| formula | space group | case | functional | remark | result |
|---|---|---|---|---|---|
| SiGe7 | Pmm2, no. 25 | - | SevenNet-l3i5 (machine-learned potential) | - | ΔH_f 0.0 eV atom⁻¹ |
| SnSi2 | I4/mmm, no. 139 | - | GGA-PBEsol | - | volume per atom 19 Å³/atom |
| DyScTe2 | R-3m, no. 166 | - | GGA-PBEsol | - | a 4.202 Å; unit-cell parameter c 20.93 Å; calculated density 7.202 g cm⁻³; mean distance to the closest neighbouring atom 2.956 Å |
| α-bismuth triborate | - | under biaxial strain of +0.75% in the (100) plane | PET-MAD-S 1.6 (machine-learned potential) | doubtful: it relaxed to a cell whose proportions differ from the given one's by over 8% | strain energy per atom 0.282 meV/atom; mean biaxial stress (tension positive) 0.527 GPa |
| HfMoN2 | P-3m1, no. 164 | under biaxial strain of -2% in the (11-20) plane | GGA-PBE | - | a 2.929 Å; unit-cell parameter c 5.679 Å; calculated density 11.70 g cm⁻³; mean distance to the closest neighbouring atom 2.206 Å; shortest bond length from Hf to its first coordination sphere 2.233 Å; first-shell Hf bond distance (max.) 2.240 Å |
| SnGe2C | P3m1, no. 156 | - | GGA-PBE | - | DOS within ~0.2 eV of E_F 0.441 states/eV per atom; avg. Fermi velocity v_F 6.159 10⁵ m/s |
| FeCo2Ni | P4/mmm | - | GGA-PBEsol | - | a 3.477 Å; unit-cell parameter c 3.502 Å; calculated density 9.115 g cm⁻³; mean distance to the closest neighbouring atom 2.459 Å |
| Sn2GeSi2 | Imm2, no. 44 | - | LDA | - | volume per atom 25 Å³/atom |
| CaMnSnO4 | Imma | +3% uniaxial strain along [100] | LDA | - | theoretical band gap 0.0 eV |
| RbTi2CP | P4mm, no. 99 | - | GGA-PBEsol | - | theoretical band gap 0.0 eV |
| PbSn3O4 | Cm, no. 8 | pressurized to 0.5 GPa | rev-vdW-DF2 | - | hole effective mass (harmonic mean over directions) 1.128 m_e |
| Ag2BaMgP2O8 | P-3m1, no. 164 | - | SevenNet-0+D3(BJ) (machine-learned potential) | - | volume per atom 13 Å³/atom |